When Ca$_4$Ag$_4$Te$_4$ICl$_3$ (#8) is calculated with rev-vdW-DF2 (remark: doubtful: the cell and its end members may not have kept one structure), the ΔH$_{mix}$ relative to CaAgTeI (R$\bar{3}$m) and CaAgTeCl (R$\bar{3}$m) is 14.28 meV per atom.